{"formula": "beta-trilithium phosphate", "xc": "DFT-r2SCAN", "magnetization M [μ_B/atom]": 0.0}
{"formula": "Ir3H8", "sg": "Pm-3m, No. 221", "xc": "DFT-r2SCAN", "enthalpy of formation [eV atom⁻¹]": 0.2}
{"formula": "FeBr2", "sg": "Pnnm", "xc": "r²SCAN+U+rVV10", "calculated electronic band gap [eV]": 2.8}
{"formula": "BaLu2F8", "sg": "C2/m", "xc": "DFT-HSE06", "calculated electronic band gap [eV]": 9.4}
{"formula": "BaCu2O3", "sg": "I4_1/amd, No. 141", "xc": "a test of r²SCAN's magnetic order (no splitting calculated)", "mean AM spin splitting at the HSE06 level [eV]": 0.000}
{"formula": "Li2Mn2O5", "sg": "C2/m, No. 12", "xc": "r²SCAN+U", "enthalpy of formation [eV atom⁻¹]": -2.0}
{"formula": "LiSmSe2", "sg": "R-3m, No. 166", "xc": "DFT-PBEsol", "Hubbard-I f-to-conduction-band excitation energy [eV]": 6.4}
{"formula": "CaBi2Cl2", "sg": "P-3m1, No. 164", "xc": "r²SCAN+rVV10", "mean atomic volume [A^3/atom]": 31}
{"formula": "Cs2TlBi", "sg": "Fm-3m, No. 225", "xc": "DFT-PBE", "mean atomic volume [A^3/atom]": 48}
{"formula": "Y2Co3", "sg": "Cmce, No. 64", "xc": "DFT-PBE", "mean atomic volume [A^3/atom]": 18}
{"formula": "Li4SiS4 (lithium orthothiosilicate)", "sg": "Pnma, No. 62", "xc": "DFT-r2SCAN", "magnetization M [μ_B/atom]": 0.0}
{"formula": "SnO (stannous oxide)", "sg": "R3c, No. 161", "xc": "rev-vdW-DF2", "magnetization M [μ_B/atom]": 0.0}